Computed values

AcLa2Na3Se6 (C2/m) / r2SCAN+rVV10 / effective electron mass at 9° to the [10−1] direction: 0.62 m0 / m_e* perpendicular to that axis: 0.57 m0